| compound | case | theory | result |
|---|---|---|---|
| BN adsorbed on the Al/Rh-terminated RhAl(110) surface | - | rev-vdW-DF2 | shortest bond from adsorbate B to surface Rh 2.01 Å; shortest bond from adsorbate B to surface Al 2.24 Å; shortest bond from adsorbate N to surface Al 2.10 Å; shortest bond from adsorbate N to surface Rh 2.16 Å; B-N bond length within the adsorbate 1.33 Å |
| BH3/Rh(111), clean surface | molecular adsorbate, areal density 1.01 nm⁻² | rev-vdW-DF2 | shortest bond from adsorbate B to surface Rh 2.11 Å |